{"compound": "pristine Cu2O(111)", "system": "ordered monolayer of the carboxylic acid C11H5F17O2 (R-COOH → RCOO* + H*, R = 1H,1H,2H,2H-perfluorodecyl, H* on a surface anion), 2.15 molecules per nm², 2 per cell", "method": "r²SCAN+rVV10 on rev-vdW-DF2 geometries", "remark": "not checked against measurements; a non-stoichiometric surface may be more stable; protons moved, so the layer isn't quite the equation's product; includes a rearrangement of the surface", "energy change per molecule on reaction of the gas with the uncoated surface (negative if energy is released) [eV]": -2.39}